Calculated properties

| crystal | system | theory | remark | result |
|---|---|---|---|---|
| α-alumina | Ga–C defect pair (Ga_Al–C_O), charge +1, spin 1/2, about C1 symmetry, nucleus: O with 4 Al at 1.83 to 1.99 Å, 2.74 Å from the atom with the most spin | PBEsol on HSE06 geometries | this charge is never the stable one | ¹⁷O isotropic hyperfine coupling constant -7.56 MHz; ¹⁷O dipolar hyperfine coupling T (A∥ = a_iso + 2T) -4.63 MHz; ¹⁷O C_Q 2.27 MHz; integrated spin magnetization in the atom's Voronoi volume 0.028 electrons |
| wurtzite aluminum nitride | Au replacing Al, net spin 2 μB at charge +2 and 3 μB at charge +1 | r2SCAN + one-dimensional multiphonon theory with HSE06 coupling | one charge would lose its carrier to a band; such values missed their lab check badly, and real capture can be far faster | direct NMP hole capture cross section, 300 K, charge state +1 1.5e-23 cm² |
| aqueous complexation reaction [Cu(NH2OH)2(H2O)4]2+ + NH2OH = [Cu(NH2OH)3(H2O)3]2+ + H2O | ligand, in any protonation state: hydroxylamine | r2SCAN-D4/SMD//B3LYP-D4 with no outer waters | the same calculation in ωB97M-V/SMD missed its lab check; the method's mean absolute error on like measurements is 10.1 log units | log K for binding at 25 °C 3.8 |
| interstitial Si near the interface of SiO2 on Si(001) (model 3) | 1.0 Å into the amorphous SiO2 from interface 1, bonded to 3 O at charge +2, bonded to 1 H + 3 Si at charge 0, Fermi level at the VBM of Si, against Si | HISS | one site in one model; not checked against measurements | E^f (q = +2) 2.38 eV |
| gaseous Y(NHMe)3 | name: tris(methylamido)yttrium | ωB97X-D3(BJ) | - | zero point energy (ZPE) 4.331 eV |
| amorphous oxide of Ga and Zn in the atomic ratio 1:1 | Ga atom (neighbours O at 1.82, 1.93 and 1.94 Å; H at 1.54 Å; nearest metal Zn at 3.09 Å; 1.54 Å from the defect) at an O vacancy holding one H (charge +1; as H on metal; the missing O was bonded to 2 Ga and 1 Zn; nearest metals Ga at 1.8 Å, Ga at 2.7 Å, Zn at 3.0 Å, Zn at 3.5 Å and Ga at 3.6 Å) | LAK on r2SCAN geometries | such values missed their lab check; a learned potential made the glass | ⁷¹Ga quadrupolar coupling constant C_Q -30.5 MHz; asymmetry parameter η of the electric field gradient tensor 0.30 |
| amorphous mixed oxide of indium, gallium and zinc in the atomic proportions 2:1:1 | In atom (neighbours O at 2.13, 2.19, 2.20, 2.23 and 2.25 Å; H at 1.79 Å; nearest metal In at 2.93 Å; 1.79 Å from the defect) at an O vacancy holding two H (charge 0; as two H on metals; the missing O was bonded to 1 In, 2 Ga and 1 Zn; nearest metals Ga at 1.7 Å, Zn at 1.8 Å, In at 2.2 Å, Ga at 3.1 Å and In at 3.7 Å) | HSE06 ΔSCF on r2SCAN geometries | not checked against measurements; a learned potential made the glass | core-electron binding energy shift ΔCEBE of In 3d from the In mean in the defect-free film -0.14 eV |
| one Pt atom adsorbed on the Cu(110) slab with an applied equibiaxial tensile strain of 1.5% | - | r2SCAN+rVV10 | - | d_min(adatom–Cu) at the lowest-energy adsorption site 2.43 Å; adatom height at the lowest-energy site, relative to the outermost atom of the clean surface 1.20 Å; QTAIM (Bader) charge at the minimum-energy site -0.60 e; adatom local spin magnetic moment, magnitude, by Hirshfeld analysis at the energetically most favourable site 0.00 μ_B |
| gas-phase dissociative electron attachment e⁻ + Nb(NtBu)Cl → Nb(NtBu) + Cl⁻ | - | CCSD(T)//ωB97X-D3(BJ) | not checked against measurements; some of this molecule's thresholds have a large triples correction | thermodynamic threshold (T = 0 K) 1.22 eV |
| amorphous mixed oxide of indium, gallium and zinc in the atomic proportions 2:1:3 | O atom (bonded to 2 Ga and 1 Zn; 2.94 Å from the defect) at interstitial H (charge -1; as H on metal; nearest metals Zn at 1.7 Å, Ga at 1.8 Å, In at 2.6 Å, Ga at 3.0 Å and Zn at 3.0 Å) | r²SCAN | such values missed their lab check; a learned potential made the glass; usually not the lowest form at this charge | ¹⁷O quadrupole coupling C_Q (eQV_zz/h) 5.55 MHz; asymmetry parameter η of the electric field gradient tensor 0.44 |
| amorphous form of Ga2O3 | O atom (bonded to 3 Ga at 1.80 to 1.99 Å), defect-free, quenched sample 7 | HSE06 on r2SCAN geometries | such values missed their lab check; a learned potential made the glass | ¹⁷O quadrupole coupling C_Q (eQV_zz/h) 4.02 MHz |
| clean (110)-oriented InAs surface | C atom (in C2H6In; bonded to 3 H and In; one of 2 alike) of the adsorbed product of the step InMe3 → InMe2* + Me*, coverage 0.64 per nm² | r2SCAN on r2SCAN+rVV10 geometries | the product may have lower forms | atoms-in-molecules (AIM) charge on C in the ground state -0.40 e; QTAIM charge of C in the presence of the core hole, including the hole's charge -1.24 e; extra electrons in the adsorbate's Bader volumes with the core hole relative to the ground state (overestimate of charge transfer) 0.29; range (max − min) of C 1s shifts over like atoms in the initial-state approximation 0.07 eV |